Computed values

Crystal  Method  Remark  Magnetic moment [μB per atom]
Heusler Fe2VSn  HSE06  in its own antiferromagnetic order  0.00